Computed values

RPBE gives Mo substitution for Ni at the (101) TB in MnP-type NiSi (area per solute atom of 1.01 nm²) (remark: not checked against measurements) a segregation energy from a substitutional site in bulk NiSi (negative if bound) (most stable site) of -0.06 eV.